Simulation summary

rhombohedral Hf3Ta3Zr2V [No. 146] by PBEsol+SOC => DOS near E_F (about ±0.4 eV) 1.304 states/eV per atom, energy relative to the composition-weighted average of HfTaZr and HfTaV in their P3m1 forms -21.59 meV atom⁻¹
LiTlSe2 [I-42d], (110) surface, 10.5 Å film by vdW-DF3-opt1 => conduction band minimum below the vacuum level 4.9 eV
rhombohedral SrAu2Cu [No. 166], (11-20) slab, 11.1 Å slab by LDA => DOS near E_F (about ±0.2 eV) 0.312 states/eV per atom
monoclinic La2CoSiGe [No. 8] by r2SCAN => DOS near E_F (about ±0.4 eV) 0.748 states/eV per atom, energy relative to the composition-weighted average of La2CoGe2 and La2CoSi2 in their C2/m forms 0.420 meV atom⁻¹
tetragonal Y2CoAg [No. 123], Al_Co, 1 in every 8 substituted by PBEsol => DOS near E_F (about ±0.4 eV) 0.734 states/eV per atom, spin polarization near E_F -4.12 %, largest local magnetic moment (spin contribution) 0.853 μB
tetragonal SrAgTeF [No. 129], (100) slab, 8.6 Å slab by PET-MAD-S 1.6+D3(BJ) (machine-learned potential) => surface energy γ 0.8 J/m2
orthorhombic B10N8AsP [No. 21] by optB88-vdW (remark: doubtful: it includes the strain energy of another functional's geometry) => energy relative to the composition-weighted average of B5N4P and B5N4As in their I-4m2 forms 1.558 meV atom⁻¹
monoclinic Ta16Ru2C9 [No. 12], dopants on nearby sites by r²SCAN+SOC => DOS near E_F (about ±0.4 eV) 0.393 states/eV per atom